DFT results

[rev-vdW-DF2] the reaction Hf(HN(CH3)2)(N(CH3)2)2CpN* → Hf(N(CH3)2)2CpN* + HN(CH3)2* on Hf/N-terminated HfN(100) (remark: the barrier may be far too high, as the path may not begin at the reactant's lowest pose): hafnium-nitrogen distance in the activated complex (bond being broken) = 3.12 Å, ν‡ (magnitude of the imaginary frequency, fixed slab) = 49 cm^-1, total net Bader charge of the adsorbed species in the TS geometry = -1.27 e, E_ZPE(TS) − E_ZPE(IS) = -0.04 eV